First-principles data

Within r²SCAN, the (211) facet of Ga2Co (P4/mmm, tetragonal) is found to have a surface energy of 1.45 J/m2.